formula	space group	system	method	result
BiInTe2	R3m, rhombohedral	evaluated at temperature T = 300 K	r²SCAN+rVV10	lattice thermal conductivity 0.58 W/(m K); isotopically pure lattice thermal conductivity 0.58 W/(m K); lattice thermal conductivity in 100 nm grains 0.52 W/(m K); lattice thermal diffusivity 0.48 mm²/s; isochoric heat capacity 1.20 MJ/(m³ K); heat capacity weighted anharmonic linewidth percent of frequency 4.7
half-Heusler NbRhSn	-	evaluated at temperature T = 600 K	r²SCAN	frequency below which heat is carried (50%) 73 cm-1; frequency below which heat is carried (90%) 166 cm-1
Zr3NiN	Cmcm, orthorhombic	-	r²SCAN	plasma energy 3.3 eV; root mean square Fermi speed 0.38 ×10⁶ m/s; states of both spins at Fermi level 0.45 per eV per atom; electron phonon coupling lambda 0.32; transport electron phonon coupling 0.34; phonon energy below which half of the transport coupling lies 20 meV
Sc5Ge4	Pnma, orthorhombic	evaluated at temperature T = 600 K	r²SCAN	median free path (heat carriers) 9.7 nm; median speed (heat carriers) 2.8 km/s; median lifetime (heat carriers) 3.1 ps